BEEF-vdW + harmonic transition-state theory on rescaled rev-vdW-DF2 geometries and vibrations predicts that inward diffusion of N at the stepped Ru(10-15) surface (the most weakly bound atom of an adsorbed layer of 9.9 N atoms/nm² (10 per cell), with the others left on the surface, from its most stable site on the surface to that up to 2.15 Å deep) (remark: not checked against measurements; metastable, as a structure with two adatoms bonded lies lower; rough, as the saddle is mainly a motion of other atoms; the saddle leads to a state with another adatom moved) has a log₁₀ k (T = 200 °C, k in s⁻¹) of -3.0, a log₁₀ k (T = 300 °C, k in s⁻¹) of -0.2 and a log₁₀ k (T = 400 °C, k in s⁻¹) of 1.8.
RPBE + harmonic transition-state theory on rescaled rev-vdW-DF2 geometries and vibrations gives outward diffusive transport of oxygen at the stepped (211)-oriented Rh surface (oxygen overlayer of 9.9 atoms/nm² (7 per cell), most loosely bound atom migrating from its most stable interstitial site in the top 2.15 Å to its most stable adsorption site, others left adsorbed) (remark: not checked against measurements; metastable, as a structure with another adatom moved lies lower; rough, as the saddle is mainly a motion of other atoms; the saddle leads to a state with another adatom moved; almost no barrier, so only a formal rate) a log₁₀ k (T = 200 °C, k in s⁻¹) of 13.0, a log₁₀ k (T = 300 °C, k in s⁻¹) of 13.1 and a log₁₀ k (T = 400 °C, k in s⁻¹) of 13.1.